Q: What does r2SCAN+U give for trigonal Ba2NiPtO6 (P-3m1, #164) (remark: has imaginary modes)?
A: The most imaginary phonon frequency is -30 cm-1 and the highest phonon frequency is 635 cm-1.

Task: estimate the r2SCAN+rVV10 result for Ag2GeSe2S (Cmc21) (remark: has imaginary modes).
Answer: most imaginary phonon frequency -12 cm-1, highest phonon frequency 358 cm-1 and highest longitudinal phonon frequency at gamma 358 cm-1

Q: What does r2SCAN+U give for trigonal La3Al2MoO9 (P-3m1, #164) (remark: has imaginary modes)?
A: The most imaginary phonon frequency is -197 cm-1 and the highest phonon frequency is 829 cm-1.

Task: estimate the DFT-r2SCAN result for tetragonal Sr2CaPN (P4/mmm, #123) (remark: has imaginary modes).
Answer: most imaginary phonon frequency -81 cm-1, highest phonon frequency 483 cm-1 and highest longitudinal phonon frequency at gamma 442 cm-1